Simulation summary

formula & method & remark & result \\
\hline
non-crystalline Sn14.3Zn9.4Hf7.1In6.8O62.4 & r2SCAN with HSE06's shift & a learned potential made the glass & calculated Tauc bandgap E_g 2.83 eV; RI at 633 nm 2.056 \\
amorphous Si75Zr10Al9B6 oxide & r2SCAN with HSE06's shift & a learned potential made the glass & calculated Tauc bandgap E_g 5.83 eV; RI at 633 nm 1.521 \\
non-crystalline In30.7Sn3.7W3O62.5 & r2SCAN with HSE06's shift & a learned potential made the glass & calculated Tauc bandgap E_g 2.57 eV; RI at 633 nm 2.116 \\
non-crystalline SiSe3 & r2SCAN with HSE06's shift & a learned potential made the glass; this method failed a lab check: Tauc gap, between like materials & calculated Tauc bandgap E_g 2.04 eV \\
non-crystalline Zr29.7Al4.8Sc2.2O50.7N12.7 & r2SCAN with HSE06's shift & a learned potential made the glass & calculated Tauc bandgap E_g 3.71 eV; RI at 633 nm 2.311 \\
non-crystalline Hf13.8Zr12.8La8.9O60.7N3.9 & r2SCAN with HSE06's shift & a learned potential made the glass & calculated Tauc bandgap E_g 4.27 eV; RI at 633 nm 2.138 \\
non-crystalline Zr17.4Ta13.7O68.9 & r2SCAN with HSE06's shift & a learned potential made the glass & calculated Tauc bandgap E_g 4.74 eV; RI at 633 nm 2.167 \\
non-crystalline germanium-selenium (24 at.% Ge and 76 at.% Se) & r2SCAN with HSE06's shift & a learned potential made the glass; this method failed a lab check: Tauc gap, between like materials & calculated Tauc bandgap E_g 1.88 eV \\
non-crystalline Sn24.3Si3.6W2.6In2.3O67.2 & r2SCAN with HSE06's shift & a learned potential made the glass & calculated Tauc bandgap E_g 3.02 eV; RI at 633 nm 2.002 \\
non-crystalline Hf21.2Zr10.2Ta1.7O66.9 & r2SCAN with HSE06's shift & a learned potential made the glass & calculated Tauc bandgap E_g 5.30 eV; RI at 633 nm 2.126 \\
non-crystalline In25.7Zn5.8Sn3.5W3.5O61.6 & r2SCAN with HSE06's shift & a learned potential made the glass & calculated Tauc bandgap E_g 2.64 eV; RI at 633 nm 2.104 \\
non-crystalline Si20.1B14.1K3O62.8 & r2SCAN with HSE06's shift & a learned potential made the glass & calculated Tauc bandgap E_g 7.63 eV; RI at 633 nm 1.459 \\
non-crystalline Si19.2B13.7Mg4.1O63 & r2SCAN with HSE06's shift & a learned potential made the glass & calculated Tauc bandgap E_g 7.45 eV; RI at 633 nm 1.463 \\
non-crystalline Si25.8B9.1O65.2 & r2SCAN with HSE06's shift & a learned potential made the glass & calculated Tauc bandgap E_g 8.02 eV; RI at 633 nm 1.467 \\
non-crystalline Si22.9Ca10.7Ti3.3O63.1 & r2SCAN with HSE06's shift & a learned potential made the glass & calculated Tauc bandgap E_g 4.67 eV; RI at 633 nm 1.661 \\
non-crystalline Al22.2Y13.2Sr5.8O58.8 & r2SCAN with HSE06's shift & a learned potential made the glass & calculated Tauc bandgap E_g 5.50 eV; RI at 633 nm 1.778 \\